Calculated properties

When InB3N4 in P-43m, cubic ((001)-plane biaxial strain: -0.75%) is calculated with GFN1-xTB (tight binding) (remark: doubtful), the me* is 0.63 m_e.